With GGA-PBEsol, we obtain for GeSi5C5Sn (Pm, #6) ((001) biaxial strain, ε = -2%) a longest distance from Ge to its first shell of neighbours of 2.483 Å and a strain normal to the (001) plane of 1.246 %.

Calculations on a freestanding sheet of BiSbI6 (uniaxial Δa/a_0 = +2%, with a the shortest lattice vector) with GGA-PBE yield an energy relative to the unstrained cell of 0.725 meV/atom and a uniaxial stress, positive in tension of 0.190 N/m.